optB88-vdW//rev-vdW-DF2 predicts that dissociation of cyclic CH(SiH₂)CHCHCHCH* into (Cp)* + SiH₂* on Si/Ti-terminated Ti₅Si₃(0001) (remark: the same calculation in rev-vdW-DF2 missed its lab check; the program warned about an electronic state) has an activation energy from the adsorbed reactant of 0.47 eV.
DD-PBE0 on HSE06 geometries gives antisite Si on the Hf sublattice adjacent to Al on the Si site in zircon-type HfSiO₄ (charge -2, spin 1/2, about C1 symmetry, nucleus: Al with 4 O at 1.72 to 1.75 Å, part of the defect, 3.34 Å from the atom with the most spin) a quadrupole coupling constant C_Q(²⁷Al) of -9.34 MHz and a N↑ − N↓ in the atom's Voronoi cell of 0.002 electrons.
r2SCAN on HSE06 geometries predicts that P on the Si site adjacent to F on the O site in sinoite (Si₂N₂O) (charge +1, spin 1/2, about C1 symmetry, nucleus: O with 2 Si at 1.61 to 1.63 Å, 4.11 Å from the atom with the most spin) has a ¹⁷O quadrupolar coupling constant C_Q of -5.29 MHz and a N↑ − N↓ in the atom's Voronoi cell of 0.007 electrons.
r2SCAN+rVV10//rev-vdW-DF2 gives the reaction MoI4(g) + NH3(g) → MoN(s) + 3/2 H2(g) + 2 I2(g) (remark: this method missed its lab check, putting depositions too far uphill) a reaction energy without zero-point or thermal corrections of 1.37 eV, a Δ_rG at 200 °C, p_i = 1 bar for every gas of 0.45 eV, a Δ_rG at 300 °C, p_i = 1 bar for every gas of 0.33 eV and a Δ_rG at 400 °C, p_i = 1 bar for every gas of 0.21 eV.
r2SCAN+rVV10 predicts that a bilayer of ZrSSe (S-Zr-Se from the bottom) on ZrSSe (Se-Zr-S from the bottom) with its upper layer shifted 5/12 of the cell's long diagonal from AcB BcA stacking (sites lettered from the bottom, anions in capitals, AcB CaB is at 1/3) (remark: not checked against measurements) has an energy relative to AcB CaB stacking of 6.89 meV per unit cell, an interlayer spacing d (between the facing atomic planes) of 3.113 angstrom and an electrostatic potential difference (vacuum above minus vacuum below) of -6.2 mV.
DD-r2SCAN + one-dimensional multiphonon theory with HSE06 coupling predicts that B on Si's site next to O on N's site in β-Si3N4 (P63/m) (on the N site with 3 Si neighbours at a mean 1.73 Å, net spin 0 μB at charge 0 and 1 μB at charge -1) (remark: one charge is never the lowest (negative U); such values missed their lab check badly, and real capture can be far faster) has an electron capture cross-section σ_n at 300 K via direct multiphonon emission, defect charge q = 0 before capture of 2.1e-14 cm².
HSE06 on r2SCAN+rVV10 geometries predicts that anatase TiO₂ co-doped with 1 Gd substituting for Ti and 1 interstitial H per 16 formula units (lowest arrangement found, stress-free, space group Pm) (remark: not checked against measurements; 4f levels left out) has a calculated band gap E_g of 3.71 eV.
PBEsol + non-self-consistent spin-orbit coupling on rescaled r2SCAN geometries predicts that a freestanding 0.66-nm-thick (100)-oriented thin film of tantalum nitride (TaN) (Fm3̄m, #225) (3 atomic layers) has a density of states at the Fermi level of 0.760 states/(eV atom).
DD-PBE0 on HSE06 geometries predicts that Sr on the Zr site adjacent to Ge on the Zr site in monoclinic ZrO₂ (P2₁/c, #14) (charge -1, spin 1/2, about C1 symmetry, nucleus: Zr with 7 O at 2.07 to 2.21 Å, 2.16 Å from the atom with the most spin) (remark: this charge is never the stable one; the isotropic part lacks core polarization) has a ⁹¹Zr anisotropic hyperfine coupling constant b (A∥ = a + 2b) of 0.29 MHz.
r2SCAN predicts that an O atom (bonded to 2 In and 1 Ga; 3.91 Å from the defect) at an O vacancy (charge 0; the missing O was bonded to 3 Ga; nearest metals Ga at 1.5 Å, Ga at 2.0 Å, Ga at 2.1 Å, In at 3.5 Å and Ga at 3.7 Å) in amorphous In-Ga oxide (In:Ga = 1:5) (remark: not checked against measurements; a learned potential made the glass; with the core hole its sign may differ) has an O 1s binding energy shift in the initial-state approximation, relative to the O mean in the pristine film of -0.53 eV and an initial-state ΔBE(O 1s) vs. the same atom without the defect of 0.12 eV.
r2SCAN gives the 13 O atoms (those within 4 Å of the defect) at interstitial H (charge -1; as H on metal; nearest metals Zn at 1.7 Å, Zn at 1.9 Å, In at 2.3 Å, Ga at 2.4 Å and Zn at 3.1 Å) in amorphous In-Ga-Zn oxide (In:Ga:Zn = 5:1:3) (remark: not checked against measurements; a learned potential made the glass; usually not the lowest form at this charge; without the cell's charged background, about 0.2 eV higher per unit of positive charge) a mean initial-state ΔE_B(O 1s) relative to the same atoms with no defect of -0.01 eV.
r2SCAN+rVV10 predicts that Ta5 cluster adsorbed on monolayer MoTe₂ (lowest form found, unreacted with the surface) (remark: this method missed its lab check; rests on an intact structure that is metastable against reacting with the surface; the program warned about an electronic state) has a per-atom dissociation energy of the supported cluster into isolated adatoms of 2.80 eV and an E_(N−1) + E_1 − E_N (adsorbed clusters and isolated adatom) of 4.06 eV.
RPBE//rev-vdW-DF2 gives the reaction Si2H6* → 2 SiH3* on Si-terminated MnP-type RhSi(011) (axes b < a < c) precovered with 12.6 Si per nm² (1.58 nm² cell) (remark: not checked against measurements; the search may have missed a lower arrangement of the layer) a reaction energy relative to isolated adsorbed species, without coadsorbate interactions of -1.00 eV.
HSE06 gives Ti on the Hf site adjacent to Al on the Hf site in ordered Hf₀.₅Zr₀.₅O₂ (Pc, #7) (polar orthorhombic phase, Hf and Zr in alternate (001) planes, charge -2, spin 1/2, about C1 symmetry, nucleus: Zr with 7 O at 2.05 to 2.24 Å, 3.39 Å from the atom with the most spin) (remark: hardly checked against measurements for such a metal; the isotropic part is numerically unsure by about 3 MHz; the isotropic part lacks core polarization) an isotropic hyperfine parameter a for zirconium-91 of -8.40 MHz.
r2SCAN predicts that Co diffusing by the vacancy mechanism in iridium silicide (IrSi) (Pnma, #62) (on Ir's site, paired with a vacancy of Ir, axes b < a < c) (remark: not checked against measurements; activation energies built on it missed their lab check) has a diffusion barrier along [010] of 2.91 eV, an upper estimate of the hopping barrier for two-dimensional migration within the (100) plane of 3.10 eV, an upper bound on the migration barrier for three-dimensional diffusion of 3.19 eV and a highest saddle-point energy for solute jumps, relative to the most stable solute–vacancy pair of 2.62 eV.
binary-encounter-Bethe (BEB) theory on Hartree-Fock orbitals with an ωB97M-V threshold predicts that gaseous SnF4(NHMe2) (name: (dimethylamine)tetrafluorotin) (remark: this method missed its lab check) has a peak electron-impact TICS of 13.2 Å².
r2SCAN predicts that Sn substituting for Al at the coincidence interface of Al-terminated θ-CuAl₂(001) with TiN(001) (substituting for Al 1.6 Å from the interface plane, one solute atom per 0.72 nm², matched at 1:4 surface cells, rotated by 0°, TiN strained by 0.3% and 0.3%) (remark: not checked against measurements; an idealized interface, with no sites tried inside the TiN; the solute relaxes over 1 Å off that site) has a solute binding energy relative to a substitutional site in bulk CuAl₂, negative if bound of 0.16 eV.
RPBE on r2SCAN geometries gives vanadium on the Al site in titanium aluminum nitride (Ti₂AlN) (P6₃/mmc, #194) a V magnetic moment of 1.27 Bohr magnetons.
PBEsol on r2SCAN geometries gives La on Hf's site in HfC (Fm-3m) (remark: not checked against measurements) a dissolution energy of La with elemental bulk La and Hf as reference states of 5.08 eV.
PBEsol on r2SCAN+rVV10 geometries gives a BaTiO₃-based perovskite alloy with 1 Ca on the Ba sublattice and 1 Zr on the Ti sublattice per 8 formula units (one quasi-random cell, stress-free, space group R3m, pseudocubic axes a ≤ b ≤ c) (remark: not checked against measurements) an average Born effective charge of Ba along the a axis of 2.79 e, an average Ba Born charge Z* parallel to b of 2.79 e, an average Born effective charge of Ba along the c axis of 2.79 e, an average Born effective charge of Ca along the a axis of 2.58 e, an average Ca Born charge Z* parallel to b of 2.58 e and an average Born effective charge of Ca along the c axis of 2.58 e.
LAK on r2SCAN geometries gives an O atom (bonded to 2 Ga and 1 Zn; 3.71 Å from the defect) at interstitial H (charge +1; as a hydroxyl; nearest metals Ga at 2.3 Å, Ga at 2.6 Å, In at 2.7 Å, Ga at 2.8 Å and In at 3.0 Å) in amorphous In-Ga-Zn oxide (In:Ga:Zn = 1:2:1) (remark: such values missed their lab check; a learned potential made the glass) a NQCC C_Q for ¹⁷O of 4.84 MHz.
HSE06 gives Nb on Al's site in InAl7N8 (Cm) (an ordered alloy, on the 4b site with 4 N neighbours at a mean 1.90 Å) a 300 K emission peak width (FWHM) for capture of a VBM hole by the +1 charge state of 0.63 eV.
HSE06 gives Pt on Si's site near the interface of pseudomorphic Si0.75Ge0.25 on Si(001) (1.9 Å into the Si from interface 1, at a site bonded to 4 Si) (remark: one site in one model) a spin-only total magnetic moment of the supercell, charge state -2 of 0.00 Bohr magnetons, a nearest-neighbour distance of the Pt atom (Pt–Si), q = -2 of 2.293 angstrom and a Q(Pt) from IAO analysis, charge state -2 of 0.24 e.
HSE06 on r2SCAN geometries predicts that an O atom (neighbours Zn at 2.03 Å (which has 5 O), In at 2.05 Å (6 O), In at 2.14 Å (4 O); 3.57 Å from the defect) at an O vacancy with one H 3.0 Å away (charge -1; as H on metal; the missing O was bonded to 1 In, 1 Ga and 1 Zn; the metals nearest to the vacant site are Zn at 1.6 Å, In at 2.0 Å, Ga at 2.5 Å, Zn at 3.1 Å and Zn at 3.5 Å) in amorphous InGaZnO4 (cooled at 270 K/ps) (remark: such values missed their lab check; a learned potential made the glass; it may ionize in a larger cell; metals trap two of the electrons, and in HSE06 such forms are almost never as stable as charge +1; includes a lasting rearrangement of the glass) has a NQCC C_Q for ¹⁷O of 5.52 MHz and a quadrupolar asymmetry parameter η_Q of 0.06.